Computed values

[r²SCAN+rVV10] N2PSnZr4 (P-6m2): heat of formation = -1.50 eV/atom
[MS2] MgGeAsP (I212121): heat of formation = -0.35 eV/atom
[PBEsol] Ga2Mo12NiPt (Fm-3): heat of formation = -0.12 eV/atom
[MACE-MPA-0 (machine-learned potential)] CoFe2Ni3 (Cmmm): heat of formation = -0.05 eV/atom
[LDA] Rh3Cu4 (I4/mmm) (remark: doubtful: it includes the strain energy of another functional's geometry): heat of formation = 0.10 eV/atom
[r²SCAN-L] MoNb2S6Se2W (P1) (remark: doubtful: it includes the strain energy of another functional's geometry): heat of formation = -1.00 eV/atom
[r2SCAN] VCo2NiSi5 (P3m1): heat of formation = -0.41 eV/atom
[MS-PBEl] Fe2Ni3Al3 (Amm2) (remark: doubtful: it includes the strain energy of another functional's geometry): heat of formation = -0.49 eV/atom
[HSE06] C4Nb3Ta5 (Cm): heat of formation = -0.75 eV/atom
[r2SCAN] Hf2GaC (R-3m): heat of formation = -0.85 eV/atom
[r²SCAN+rVV10] CrMnV4 (P4/mmm): heat of formation = -0.08 eV/atom
[r2SCAN] CrO4Pb (I41/a): heat of formation = -1.71 eV/atom [experiment: CrO4Pb (P21/c): formation enthalpy -225.2 kcal/mol (single crystal, 298 K)]
[LDA] AlIrRuTi (F-43m) (remark: doubtful: it includes the strain energy of another functional's geometry): heat of formation = -0.95 eV/atom
[PBEsol] Pt4Ni3Ga (I4/mmm): heat of formation = -0.26 eV/atom
[PBEsol] YGa3Cu4O8 (C2/m): heat of formation = -1.56 eV/atom
[r2SCAN] AgSb2Te4 (R-3m) (remark: doubtful: it includes the strain energy of another functional's geometry): heat of formation = -0.10 eV/atom
[PBEsol] HfSi4Ta4Ti3 (Amm2): heat of formation = -0.70 eV/atom
[PBEsol] La5NO2S3Se (Cm): heat of formation = -2.54 eV/atom
[r2SCAN] Ca4Pd4As3P (Fmm2): heat of formation = -1.08 eV/atom
[PET-OMat-S (machine-learned potential)] AsLaPt (I41md): heat of formation = -1.30 eV/atom
[r2SCAN] AuBaScSe3 (P21/m): heat of formation = -1.62 eV/atom
[BEEF-vdW] FeNi (I41/amd) (remark: doubtful: it includes the strain energy of another functional's geometry): heat of formation = -0.02 eV/atom
[PET-OMat-S (machine-learned potential)] Mn3S4Sc (Pm-3m) (remark: not the ground state): heat of formation = -0.89 eV/atom
[HSE06] Hf2Zr4PtAu3Ni2Al6 (Cm): heat of formation = -0.78 eV/atom
[vdW-DF2] Mn2MoNi2Pt2W (Fmmm) (remark: doubtful: it includes the strain energy of another functional's geometry): heat of formation = 0.02 eV/atom
[r2SCAN] O8W2Zr (C2/c): heat of formation = -2.68 eV/atom
[PBEsol] Au6Rb2SiSn (R3m): heat of formation = -0.20 eV/atom
[WC] CaO6RuSr2 (Fm-3m) (remark: not the ground state): heat of formation = -2.22 eV/atom
[PET-OMAD-S (machine-learned potential)] Ga3InP2Sb2 (C2): heat of formation = -0.20 eV/atom
[r2SCAN] S2Si (Pna21): heat of formation = -0.74 eV/atom [experiment: S2Si (Ibam): formation enthalpy -250.6 kJ/mol (298 K)]
[HSE06] As4Fe (C2/m) (remark: doubtful: it includes the strain energy of another functional's geometry): heat of formation = -0.03 eV/atom
[MACE-MPA-0 (machine-learned potential)] BaCaCo4Ga8Mg4Sr2 (I4/mmm): heat of formation = -0.27 eV/atom